## monoclinic HfO2, Lu_Hf-Ti_Hf, lowest-energy configuration for each charge state
DD-r²SCAN results
remark: not checked against measurements
relaxation volume for q = +1, EF at the VBM: -0.2 Å^3
relaxation volume for q = +1, EF at the CBM: 1.1 Å^3

## VSi2 [P6_222], C_i-Va_V, in a hole beside the vacant site
r²SCAN results
ΔV_rel, 243-site supercell: 3.5 Å^3
minimum interatomic distance between the defect atom and Si: 1.90 Å
separation between the C defect and the vacancy center: 2.55 Å
Bader charge on the C point-defect atom: -2.79 e

## ZrSi2 [Cmcm], added P atom, kick-out configuration on an Si site
r²SCAN results
remark: a host atom left its site as it relaxed
ΔV_rel, 216-site supercell: 15.7 Å^3
minimum interatomic distance between the defect atom and Si: 2.35 Å
Bader charge on the P point-defect atom: -1.33 e

## cubic diamond (C), Sn_C-C_i, lowest-energy configuration for each charge state
DD-r²SCAN results
remark: depends on the cell's size
relaxation volume for q = +1, EF at the VBM: 26.4 Å^3
relaxation volume for q = +1, EF at the CBM: 27.2 Å^3
minimum dE_f/dε over defect orientations for biaxial tensile strain in the (001) plane, q = +1, EF at the VBM: -1539 meV/%
(dE_f/dε_∥)_max over orientations, (001) biaxial strain, tension positive, q = +1, EF = E_VBM: -1054 meV/%
dE_f/dε for uniaxial stress ∥ [110] (ε > 0 in tension, q = +1, EF = E_VBM, min. over orientations): -889 meV/%
strain coefficient of the formation energy (tension positive) for uniaxial loading along [110] with free lateral relaxation, most positive over orientations, charge +1, Fermi level at EV: -500 meV/%

## alpha-Al2O3, Cl_O-F_O, lowest-energy configuration for each charge state
DD-r²SCAN results
remark: not checked against measurements
relaxation volume for q = -2, EF at the VBM: 27.4 Å^3
relaxation volume for q = -2, EF at the CBM: 11.3 Å^3
∂E^f/∂ε_biax, (001) plane, tensile ε > 0, q = -2, EF = VBM: -1057 meV/%
dE_f/dε for uniaxial stress ∥ [100] (ε > 0 in tension, q = -2, EF = E_VBM, min. over orientations): -493 meV/%
strain coefficient of the formation energy (tension positive) for uniaxial loading along [100] with free lateral relaxation, most positive over orientations, charge -2, Fermi level at EV: -228 meV/%

## wurtzite ZnO [P63mc], Sn on Zn's site next to a vacancy of O, in its lowest form at each charge
r²SCAN results
remark: not checked against measurements
relaxation volume for q = +2, EF at the VBM: 10.7 Å^3
relaxation volume for q = +2, EF at the CBM: 14.0 Å^3
∂E^f/∂ε_biax, (001) plane, tensile ε > 0, q = +2, EF = VBM: -126 meV/%
dE_f/dε for uniaxial stress ∥ [100] (ε > 0 in tension, q = +2, EF = E_VBM, min. over orientations): -38 meV/%
strain coefficient of the formation energy (tension positive) for uniaxial loading along [100] with free lateral relaxation, most positive over orientations, charge +2, Fermi level at EV: -31 meV/%

## wurtzite AlN [P63mc], S on N's site next to Zn on Al's site, in its lowest form at each charge
r²SCAN results
remark: not checked against measurements
relaxation volume of the defect with charge 0: 14.8 Å^3
rate of change of formation energy with (001) in-plane biaxial tensile strain at charge 0: -279 meV/%
minimum ∂E_form/∂ε over orientations, uniaxial tension along [100] with lateral relaxation, charge state 0: -107 meV/%
strain derivative of the defect formation energy for uniaxial stress along [100] (tensile strain positive), charge state 0, maximum over defect orientations: -96 meV/%

## TaB2 [P6/mmm], fluorine trapped by the tantalum vacancy, F adjacent to 1 B, with B of the host shifted off the regular lattice sites
r²SCAN results
remark: the real crystal is probably full of vacancies, unlike this ideal one; rough, from a coarse k-mesh
Ω_rel: 0.0 Å^3

## 4H-SiC [P63mc], As on Si's site next to B on C's site, in its lowest form at each charge
HSE results
remark: not checked against measurements
relaxation volume of the defect with charge 0: 6.7 Å^3
rate of change of formation energy with (001) in-plane biaxial tensile strain at charge 0: -172 meV/%
minimum ∂E_form/∂ε over orientations, uniaxial tension along [100] with lateral relaxation, charge state 0: -71 meV/%
strain derivative of the defect formation energy for uniaxial stress along [100] (tensile strain positive), charge state 0, maximum over defect orientations: -66 meV/%

## MgO, Be_i defect, in the most stable geometry along its diffusion pathway
HSE results
remark: not checked against measurements
relaxation volume for q = +2, EF at the VBM: 11.1 Å^3
relaxation volume for q = +2, EF at the CBM: 31.7 Å^3

## TiAl3 [I4/mmm], phosphorus trapped by the aluminum vacancy, most favorable of the nonequivalent Al sites, P surrounded by 4 Ti and 8 Al atoms
r²SCAN results
remark: rough, from a coarse k-mesh
Ω_rel: -5.3 Å^3

## beta-Ga2O3 [C2/m], Ti on Ga's site next to a vacancy of Ga, in its lowest form at each charge
HSE results
remark: not checked against measurements
relaxation volume for q = -2, EF at the VBM: 3.0 Å^3
relaxation volume for q = -2, EF at the CBM: -11.8 Å^3
∂E^f/∂ε_biax, (001) plane, tensile ε > 0, q = -2, EF = VBM: 46 meV/%
rate of change of formation energy with axial tensile strain, stress applied along [100] only, charge -2, electron chemical potential at the valence band maximum: -84 meV/%

## GaSb, substitutional vanadium on the Ga site, lowest-energy configuration for each charge state
DD-r²SCAN results
remark: not checked against measurements
relaxation volume for q = -1, EF at the VBM: 4.8 Å^3
relaxation volume for q = -1, EF at the CBM: -18.5 Å^3
∂E^f/∂ε_biax, (001) plane, tensile ε > 0, q = -1, EF = VBM: -19 meV/%
dE_f/dε for uniaxial stress ∥ [110] (ε > 0 in tension, q = -1, EF = E_VBM, min. over orientations): -23 meV/%
strain coefficient of the formation energy (tension positive) for uniaxial loading along [110] with free lateral relaxation, most positive over orientations, charge -1, Fermi level at EV: 5 meV/%

## zinc-blende GaAs [F-43m], Ag on Ga's site, in its lowest form at each charge
r²SCAN results
relaxation volume of the defect with charge 0: 5.1 Å^3
rate of change of formation energy with (001) in-plane biaxial tensile strain at charge 0: -27 meV/%
minimum ∂E_form/∂ε over orientations, uniaxial tension along [110] with lateral relaxation, charge state 0: -13 meV/%
strain derivative of the defect formation energy for uniaxial stress along [110] (tensile strain positive), charge state 0, maximum over defect orientations: -13 meV/%

## cuprite Cu2O, Ni_i defect, in the most stable geometry along its diffusion pathway
DD-r²SCAN results
remark: a rival form or path lies close; not checked against measurements
relaxation volume of the defect with charge 0: 3.9 Å^3

## Ge, S_Ge-O_i, lowest-energy configuration for each charge state
HSE results
relaxation volume for q = +2, EF at the VBM: 16.2 Å^3
relaxation volume for q = +2, EF at the CBM: 32.6 Å^3
minimum dE_f/dε over defect orientations for biaxial tensile strain in the (001) plane, q = +2, EF at the VBM: -98 meV/%
(dE_f/dε_∥)_max over orientations, (001) biaxial strain, tension positive, q = +2, EF = E_VBM: -94 meV/%
dE_f/dε for uniaxial stress ∥ [110] (ε > 0 in tension, q = +2, EF = E_VBM, min. over orientations): -86 meV/%
strain coefficient of the formation energy (tension positive) for uniaxial loading along [110] with free lateral relaxation, most positive over orientations, charge +2, Fermi level at EV: -6 meV/%

## Si, Te_Si-Te_Si, lowest-energy configuration for each charge state
HSE results
relaxation volume of the defect with charge 0: 22.0 Å^3
rate of change of formation energy with (001) in-plane biaxial tensile strain at charge 0: -169 meV/%
minimum ∂E_form/∂ε over orientations, uniaxial tension along [110] with lateral relaxation, charge state 0: -81 meV/%
strain derivative of the defect formation energy for uniaxial stress along [110] (tensile strain positive), charge state 0, maximum over defect orientations: -78 meV/%

## zinc-blende ZnS [F-43m], Al on Zn's site next to interstitial H, in its lowest form at each charge
HSE results
remark: not checked against measurements
relaxation volume of the defect with charge 0: 0.7 Å^3
rate of change of formation energy with (001) in-plane biaxial tensile strain at charge 0: -3 meV/%
minimum ∂E_form/∂ε over orientations, uniaxial tension along [110] with lateral relaxation, charge state 0: -13 meV/%
strain derivative of the defect formation energy for uniaxial stress along [110] (tensile strain positive), charge state 0, maximum over defect orientations: 10 meV/%

## GaN, Mn_Ga-Sn_Ga, lowest-energy configuration for each charge state
DD-r²SCAN results
remark: not checked against measurements
relaxation volume for q = +1, EF at the VBM: 8.2 Å^3
relaxation volume for q = +1, EF at the CBM: 14.2 Å^3
∂E^f/∂ε_biax, (001) plane, tensile ε > 0, q = +1, EF = VBM: -243 meV/%
dE_f/dε for uniaxial stress ∥ [100] (ε > 0 in tension, q = +1, EF = E_VBM, min. over orientations): -106 meV/%
strain coefficient of the formation energy (tension positive) for uniaxial loading along [100] with free lateral relaxation, most positive over orientations, charge +1, Fermi level at EV: -67 meV/%

## InP, W_In defect, lowest-energy configuration for each charge state
DD-r²SCAN results
relaxation volume of the defect with charge 0: -9.7 Å^3
rate of change of formation energy with (001) in-plane biaxial tensile strain at charge 0: 39 meV/%
strain derivative of the defect formation energy under uniaxial tension along [110], charge state 0: 19 meV/%

## wurtzite BeO [P6_3mc], W_i defect, in the most stable geometry along its diffusion pathway
HSE results
remark: a rival form or path lies close; not checked against measurements
relaxation volume for q = +2, EF at the VBM: 22.2 Å^3
relaxation volume for q = +2, EF at the CBM: 38.2 Å^3

## ZrAl [Cmcm], interstitial N next to a vacancy of Zr, in a hole beside the vacant site
r²SCAN results
remark: another form has nearly the same energy
ΔV_rel, 192-site supercell: -4.8 Å^3
minimum interatomic distance between the defect atom and Al: 2.02 Å
separation between the N defect and the vacancy center: 3.72 Å

## NbAl3 [I4/mmm], P_i defect, minimum-energy P site, neighbors: 5 Al and 3 Nb, with Al dislodged from host lattice sites
r²SCAN results
remark: rough, from a coarse k-mesh
Ω_rel: 19.8 Å^3

## sinoite (Si2N2O), Al_Si-Va_N, lowest-energy configuration for each charge state
r²SCAN results
remark: not checked against measurements
relaxation volume of the defect with charge 0: -0.4 Å^3
rate of change of formation energy with (001) in-plane biaxial tensile strain at charge 0: -33 meV/%
strain derivative of the defect formation energy under uniaxial tension along [100], charge state 0: -27 meV/%